Calculated properties

HBr-dosed m-HfO2(-111), initially clean, at an uptake of 5.3 HBr nm⁻², surface area of 1.31 nm² per cell by r2SCAN+rVV10 (remark: a rebuilt layer, which a real surface needn't reach) -> number of broken back bonds in the cell 2